Computed values

[r2SCAN + SOC] PrBi2O4Cl [P4/mmm], holes: Seebeck coefficient at 900 K (doping 1e+18 per cm³) = 776 μV/K, Seebeck coefficient at 900 K (doping 1e+19 per cm³) = 579 μV/K, Seebeck coefficient at 900 K (doping 1e+20 per cm³) = 382 μV/K, Seebeck coefficient at 900 K (doping 1e+21 per cm³) = 196 μV/K
[HSE06 + SOC] monoclinic BiGaCl₄ [C2/c], electron carriers: Seebeck coefficient at 900 K (doping 1e+18 per cm³) = -692 μV/K, Seebeck coefficient at 900 K (doping 1e+19 per cm³) = -493 μV/K, Seebeck coefficient at 900 K (doping 1e+20 per cm³) = -295 μV/K, Seebeck coefficient at 900 K (doping 1e+21 per cm³) = -100 μV/K
[HSE06 + SOC] cubic MgZn₃S₄ [P4̄3m], electron carriers: Seebeck coefficient at 900 K (doping 1e+18 per cm³) = -443 μV/K, Seebeck coefficient at 900 K (doping 1e+19 per cm³) = -250 μV/K, Seebeck coefficient at 900 K (doping 1e+20 per cm³) = -94 μV/K
[HSE06 + SOC] tetragonal Ba₂Ca₂P₂S [I4/mmm], positive charge carriers (holes): Seebeck coefficient at 900 K (doping 1e+18 per cm³) = 658 μV/K, Seebeck coefficient at 900 K (doping 1e+19 per cm³) = 498 μV/K, Seebeck coefficient at 900 K (doping 1e+20 per cm³) = 302 μV/K, Seebeck coefficient at 900 K (doping 1e+21 per cm³) = 129 μV/K
[r2SCAN + SOC] monoclinic Cu₂ZrTeSe₂ [C2/m], electron carriers (remark: The undoped crystal's own electrons and holes change the coefficient by 10 μV/K or more up to 10¹⁸ per cm³ at 300 K, up to 10¹⁹ at 600 K and up to 10²⁰ at 900 K, and the second set's often at heavier doping and lower temperature too. Those values, of which some even have their sign reversed, hang on the gap, and on giving electrons and holes the same relaxation time. r2SCAN usually makes a gap too narrow. HSE06 gives these bands a gap of 0.57 eV): Seebeck coefficient at 900 K (doping 1e+18 per cm³) = 75 μV/K, Seebeck coefficient at 900 K (doping 1e+19 per cm³) = 37 μV/K, Seebeck coefficient at 900 K (doping 1e+20 per cm³) = -172 μV/K, Seebeck coefficient at 900 K (doping 1e+21 per cm³) = -66 μV/K
[r2SCAN + SOC] rhombohedral Ag₃SF [R3], electron carriers (remark: The undoped crystal's own electrons and holes change the coefficient by 10 μV/K or more up to 10¹⁹ per cm³ at 900 K, and the second set's often at heavier doping and lower temperature too. Those values hang on the gap, and on giving electrons and holes the same relaxation time. r2SCAN usually makes a gap too narrow. HSE06 gives these bands a gap of 1.43 eV): Seebeck coefficient at 900 K (doping 1e+18 per cm³) = -277 μV/K, Seebeck coefficient at 900 K (doping 1e+19 per cm³) = -287 μV/K, Seebeck coefficient at 900 K (doping 1e+20 per cm³) = -129 μV/K
[r2SCAN + SOC] orthorhombic CuPtRhS₄ [Imma], positive charge carriers (holes) (remark: The undoped crystal's own electrons and holes change the coefficient by 10 μV/K or more up to 10¹⁹ per cm³ at 600 K and up to 10²⁰ at 900 K, and the second set's often at heavier doping and lower temperature too. Those values, of which some even have their sign reversed, hang on the gap, and on giving electrons and holes the same relaxation time. r2SCAN usually makes a gap too narrow. HSE06 gives these bands a gap of 1.32 eV): Seebeck coefficient at 900 K (doping 1e+18 per cm³) = -309 μV/K, Seebeck coefficient at 900 K (doping 1e+19 per cm³) = -192 μV/K, Seebeck coefficient at 900 K (doping 1e+20 per cm³) = 380 μV/K, Seebeck coefficient at 900 K (doping 1e+21 per cm³) = 257 μV/K
[HSE06 + SOC] trigonal InGeS₃ [P3̄1m], electron carriers: Seebeck coefficient at 900 K (doping 1e+18 per cm³) = -439 μV/K, Seebeck coefficient at 900 K (doping 1e+19 per cm³) = -246 μV/K, Seebeck coefficient at 900 K (doping 1e+20 per cm³) = -95 μV/K
[r2SCAN + SOC] zinc-blende InP [F-43m], holes: Seebeck coefficient at 900 K (doping 1e+18 per cm³) = 680 μV/K, Seebeck coefficient at 900 K (doping 1e+19 per cm³) = 488 μV/K, Seebeck coefficient at 900 K (doping 1e+20 per cm³) = 294 μV/K, Seebeck coefficient at 900 K (doping 1e+21 per cm³) = 123 μV/K
[r2SCAN + SOC] tetragonal SrZnPF [P4/nmm], electron carriers: Seebeck coefficient at 900 K (doping 1e+18 per cm³) = -517 μV/K, Seebeck coefficient at 900 K (doping 1e+19 per cm³) = -325 μV/K, Seebeck coefficient at 900 K (doping 1e+20 per cm³) = -141 μV/K
[r2SCAN + SOC] rhombohedral Zn₃GaB₆PO₁₂ [R3m], electron carriers: Seebeck coefficient at 900 K (doping 1e+18 per cm³) = -589 μV/K, Seebeck coefficient at 900 K (doping 1e+19 per cm³) = -392 μV/K, Seebeck coefficient at 900 K (doping 1e+20 per cm³) = -208 μV/K, Seebeck coefficient at 900 K (doping 1e+21 per cm³) = -92 μV/K
[HSE06 + SOC] Ag2AlF5 [Immm], electrons: Seebeck coefficient at 900 K (doping 1e+18 per cm³) = -567 μV/K, Seebeck coefficient at 900 K (doping 1e+19 per cm³) = -370 μV/K, Seebeck coefficient at 900 K (doping 1e+20 per cm³) = -183 μV/K
[r2SCAN + SOC] zinc-blende CdS [F4̄3m], positive charge carriers (holes): Seebeck coefficient at 900 K (doping 1e+18 per cm³) = 750 μV/K, Seebeck coefficient at 900 K (doping 1e+19 per cm³) = 552 μV/K, Seebeck coefficient at 900 K (doping 1e+20 per cm³) = 355 μV/K, Seebeck coefficient at 900 K (doping 1e+21 per cm³) = 170 μV/K
[r2SCAN + SOC] triclinic Bi₄Ta₂O₁₁ [P1̄], positive charge carriers (holes) (remark: The holes are so heavy that they may hop rather than move in bands, which the calculation assumes): Seebeck coefficient at 900 K (doping 1e+18 per cm³) = 785 μV/K, Seebeck coefficient at 900 K (doping 1e+19 per cm³) = 586 μV/K, Seebeck coefficient at 900 K (doping 1e+20 per cm³) = 388 μV/K, Seebeck coefficient at 900 K (doping 1e+21 per cm³) = 188 μV/K
[HSE06 + SOC] orthorhombic SrSnS₃ [Pnma], positive charge carriers (holes): Seebeck coefficient at 900 K (doping 1e+18 per cm³) = 714 μV/K, Seebeck coefficient at 900 K (doping 1e+19 per cm³) = 516 μV/K, Seebeck coefficient at 900 K (doping 1e+20 per cm³) = 318 μV/K, Seebeck coefficient at 900 K (doping 1e+21 per cm³) = 126 μV/K
[r2SCAN + SOC] clinoenstatite (MgSiO₃), positive charge carriers (holes) (remark: The holes are so heavy that they may hop rather than move in bands, which the calculation assumes): Seebeck coefficient at 900 K (doping 1e+18 per cm³) = 804 μV/K, Seebeck coefficient at 900 K (doping 1e+19 per cm³) = 605 μV/K, Seebeck coefficient at 900 K (doping 1e+20 per cm³) = 407 μV/K, Seebeck coefficient at 900 K (doping 1e+21 per cm³) = 208 μV/K
[r2SCAN + SOC] rhombohedral Lu₃ScO₆ [R3̄], electron carriers: Seebeck coefficient at 900 K (doping 1e+18 per cm³) = -547 μV/K, Seebeck coefficient at 900 K (doping 1e+19 per cm³) = -350 μV/K, Seebeck coefficient at 900 K (doping 1e+20 per cm³) = -166 μV/K, Seebeck coefficient at 900 K (doping 1e+21 per cm³) = -45 μV/K
[HSE06 + SOC] orthorhombic MgSeO₃ [Pnma], electron carriers: Seebeck coefficient at 900 K (doping 1e+18 per cm³) = -749 μV/K, Seebeck coefficient at 900 K (doping 1e+19 per cm³) = -551 μV/K, Seebeck coefficient at 900 K (doping 1e+20 per cm³) = -353 μV/K, Seebeck coefficient at 900 K (doping 1e+21 per cm³) = -161 μV/K
[HSE06 + SOC] tetragonal InBi [P4/nmm], positive charge carriers (holes): Seebeck coefficient at 900 K (doping 1e+18 per cm³) = 43 μV/K, Seebeck coefficient at 900 K (doping 1e+19 per cm³) = 44 μV/K, Seebeck coefficient at 900 K (doping 1e+20 per cm³) = 51 μV/K, Seebeck coefficient at 900 K (doping 1e+21 per cm³) = 59 μV/K
[r2SCAN + SOC] Li2Ga2GeS6 [Fdd2], electrons: Seebeck coefficient at 900 K (doping 1e+18 per cm³) = -720 μV/K, Seebeck coefficient at 900 K (doping 1e+19 per cm³) = -522 μV/K, Seebeck coefficient at 900 K (doping 1e+20 per cm³) = -324 μV/K, Seebeck coefficient at 900 K (doping 1e+21 per cm³) = -127 μV/K
[r2SCAN + SOC] rhombohedral SrZr₄(AsO₄)₆ [R3̄], positive charge carriers (holes) (remark: The holes are so heavy that they may hop rather than move in bands, which the calculation assumes): Seebeck coefficient at 900 K (doping 1e+18 per cm³) = 861 μV/K, Seebeck coefficient at 900 K (doping 1e+19 per cm³) = 663 μV/K, Seebeck coefficient at 900 K (doping 1e+20 per cm³) = 464 μV/K, Seebeck coefficient at 900 K (doping 1e+21 per cm³) = 267 μV/K
[r2SCAN + SOC] cubic Cs₂KRhF₆ [Fm3̄m], electron carriers: Seebeck coefficient at 900 K (doping 1e+18 per cm³) = -816 μV/K, Seebeck coefficient at 900 K (doping 1e+19 per cm³) = -618 μV/K, Seebeck coefficient at 900 K (doping 1e+20 per cm³) = -419 μV/K, Seebeck coefficient at 900 K (doping 1e+21 per cm³) = -219 μV/K
[r2SCAN + SOC] orthorhombic Mg₄Se₃S [Pmn2₁], electron carriers: Seebeck coefficient at 900 K (doping 1e+18 per cm³) = -451 μV/K, Seebeck coefficient at 900 K (doping 1e+19 per cm³) = -258 μV/K, Seebeck coefficient at 900 K (doping 1e+20 per cm³) = -98 μV/K
[r2SCAN + SOC] InAl2As3 [Cc], holes: Seebeck coefficient at 900 K (doping 1e+18 per cm³) = 673 μV/K, Seebeck coefficient at 900 K (doping 1e+19 per cm³) = 476 μV/K, Seebeck coefficient at 900 K (doping 1e+20 per cm³) = 285 μV/K, Seebeck coefficient at 900 K (doping 1e+21 per cm³) = 125 μV/K
[HSE06 + SOC] spinel MgRh₂O₄, positive charge carriers (holes): Seebeck coefficient at 900 K (doping 1e+18 per cm³) = 882 μV/K, Seebeck coefficient at 900 K (doping 1e+19 per cm³) = 684 μV/K, Seebeck coefficient at 900 K (doping 1e+20 per cm³) = 486 μV/K, Seebeck coefficient at 900 K (doping 1e+21 per cm³) = 288 μV/K
[r2SCAN + SOC] monoclinic SnNb₂O₆ [C2/c], electron carriers: Seebeck coefficient at 900 K (doping 1e+18 per cm³) = -803 μV/K, Seebeck coefficient at 900 K (doping 1e+19 per cm³) = -604 μV/K, Seebeck coefficient at 900 K (doping 1e+20 per cm³) = -406 μV/K, Seebeck coefficient at 900 K (doping 1e+21 per cm³) = -210 μV/K
[r2SCAN + SOC] Hf2ON2 [I4/mmm], electrons: Seebeck coefficient at 900 K (doping 1e+18 per cm³) = -600 μV/K, Seebeck coefficient at 900 K (doping 1e+19 per cm³) = -402 μV/K, Seebeck coefficient at 900 K (doping 1e+20 per cm³) = -205 μV/K, Seebeck coefficient at 900 K (doping 1e+21 per cm³) = -44 μV/K
[HSE06 + SOC] orthorhombic CoPSe [Pbca], electron carriers: Seebeck coefficient at 900 K (doping 1e+18 per cm³) = -738 μV/K, Seebeck coefficient at 900 K (doping 1e+19 per cm³) = -542 μV/K, Seebeck coefficient at 900 K (doping 1e+20 per cm³) = -350 μV/K, Seebeck coefficient at 900 K (doping 1e+21 per cm³) = -191 μV/K
[r2SCAN + SOC] orthorhombic Ag₂HgSnTe₂S₂ [Fmm2], electron carriers (remark: The undoped crystal's own electrons and holes change the coefficient by 10 μV/K or more up to 10¹⁸ per cm³ at 300 K, up to 10¹⁹ at 600 K and up to 10²⁰ at 900 K, and the second set's often at heavier doping and lower temperature too. Those values hang on the overlap, and on giving electrons and holes the same relaxation time. r2SCAN can close a real gap. HSE06 gives these bands a gap of 0.29 eV): Seebeck coefficient at 900 K (doping 1e+18 per cm³) = -24 μV/K, Seebeck coefficient at 900 K (doping 1e+19 per cm³) = -40 μV/K, Seebeck coefficient at 900 K (doping 1e+20 per cm³) = -108 μV/K
[r2SCAN + SOC] tetragonal HfZrO₄ [P4/nbm], electron carriers: Seebeck coefficient at 900 K (doping 1e+18 per cm³) = -626 μV/K, Seebeck coefficient at 900 K (doping 1e+19 per cm³) = -428 μV/K, Seebeck coefficient at 900 K (doping 1e+20 per cm³) = -237 μV/K, Seebeck coefficient at 900 K (doping 1e+21 per cm³) = -89 μV/K
[HSE06 + SOC] triclinic C₂H₁₈N₈O₈P₂ [P1̄], electron carriers: Seebeck coefficient at 900 K (doping 1e+18 per cm³) = -670 μV/K, Seebeck coefficient at 900 K (doping 1e+19 per cm³) = -473 μV/K, Seebeck coefficient at 900 K (doping 1e+20 per cm³) = -281 μV/K, Seebeck coefficient at 900 K (doping 1e+21 per cm³) = -123 μV/K
[HSE06 + SOC] thiogallate-type CdAl₂S₄, positive charge carriers (holes): Seebeck coefficient at 900 K (doping 1e+18 per cm³) = 857 μV/K, Seebeck coefficient at 900 K (doping 1e+19 per cm³) = 658 μV/K, Seebeck coefficient at 900 K (doping 1e+20 per cm³) = 460 μV/K, Seebeck coefficient at 900 K (doping 1e+21 per cm³) = 261 μV/K